DFT results

According to r²SCAN+rVV10, Mg₄N₂S (R3̄m, #166) has a net spin moment of 0.00 Bohr magnetons per atom.
According to r²SCAN+D4, dibismuth tritelluride (P3̄1c, #163) has a net spin moment of 0.00 Bohr magnetons per atom.
At the r2SCAN level, NiAsS (P213) (remark: the magnetic order is undecided) shows a net spin moment of 0.19 Bohr magnetons per atom.
At the r²SCAN+rVV10 level, K2W6Se3S3 (P-3) shows a net spin moment of 0.00 Bohr magnetons per atom.
At the r2SCAN level, lead metaborate (P2/c, #13) shows a net spin moment of 0.00 Bohr magnetons per atom.
At the r2SCAN level, CHf₂N₂Sc (Pmma, #51) shows a net spin moment of 0.00 Bohr magnetons per atom.
At the r2SCAN level, Ba₂BiLaO₆ (P2₁/c, #14) shows a net spin moment of 0.00 Bohr magnetons per atom.
According to LDA, AuInZr (F4̄3m, #216) has a net spin moment of 0.00 Bohr magnetons per atom.
According to r2SCAN, Fe₆GeSb₃ (Cmcm, #63) has a net spin moment of 1.57 Bohr magnetons per atom.
According to r²SCAN+rVV10, H2TeO4 (P21/c) has a net spin moment of 0.00 Bohr magnetons per atom.
According to r2SCAN, Al₂IrO₆ (P4₂/mnm, #136) has a net spin moment of 0.00 Bohr magnetons per atom.
At the HSE06 level, Cu2InBS4 (I-4) shows a net spin moment of 0.00 Bohr magnetons per atom.
At the r2SCAN level, GeIrTi (F4̄3m, #216) shows a net spin moment of 0.29 Bohr magnetons per atom.
At the r²SCAN+rVV10 level, GaInS₃ (P3c1, #158) shows a net spin moment of 0.00 Bohr magnetons per atom.
At the r2SCAN level, Al₈Ir₂Ni₇Si₂ (R3̄m, #166) shows a net spin moment of 0.00 Bohr magnetons per atom.
According to r2SCAN, Al₂LaO₆Y (Pmn2₁, #31) has a net spin moment of 0.00 Bohr magnetons per atom.
At the r²SCAN+rVV10 level, KOTe₂Zr₂ (P4/mmm, #123) shows a net spin moment of 0.00 Bohr magnetons per atom.
According to r²SCAN+U, AuMo₇O₄₈Ta₁₆ (P1̄, #2) (remark: the magnetic order is undecided) has a net spin moment of 0.01 Bohr magnetons per atom.
At the r2SCAN level, AlBe₃GaO₁₈Si₆ (P3̄1c, #163) shows a net spin moment of 0.00 Bohr magnetons per atom.
According to r2SCAN, anhydrous magnesium sulfate (I4₁/amd, #141) has a net spin moment of 0.00 Bohr magnetons per atom.
According to r2SCAN, InO₄Pa (P2/c, #13) has a net spin moment of 0.00 Bohr magnetons per atom.
At the r²SCAN+rVV10 level, silver hexafluorotantalate (Ia3̄, #206) shows a net spin moment of 0.00 Bohr magnetons per atom.
At the r²SCANh level, Cd₆CuMg₂₄S₃₂Tl (P4̄3m, #215) shows a net spin moment of 0.00 Bohr magnetons per atom.
According to r²SCANh, La₄O₁₂Ti₃ (R3̄, #148) has a net spin moment of 0.00 Bohr magnetons per atom.